Calculated properties

RPBE ΔSCF on r2SCAN+rVV10 geometries predicts that a surface Mo atom (bonded to O and 10 Mo, and to N of the adsorbate; 0.9 Å below the adsorbate-free surface's top heavy atom; one of 2 alike) beside the adsorbed product of the step Ti(NMe2)4 → Ti(NMe2)3* + NMe2* on Mo(110) slab with a p(2×1) array of O adatoms in threefold-coordinated hollows (½ monolayer) (coverage 0.89 per nm²) (remark: its lab check passed, but had no case like this; the product may have lower forms) has a core-level Mo 3d5/2 binding energy (from the Fermi level, calibrated to one measured line) of 227.98 eV and a core-level Mo 3d5/2 binding-energy shift (relative to the substrate's own line) of 0.09 eV.